According to r²SCAN+rVV10, Ni substituting for Ti in rock-salt TiN (Fm-3m) (1 in 16) has a N(E) within ~0.4 eV of EF of 0.405 states/eV per atom, a spin polarization P close to the Fermi level of -5.05 %, a total spin moment ms of the cell of 1.908 Bohr magnetons and a maximum local spin moment of 1.495 Bohr magnetons.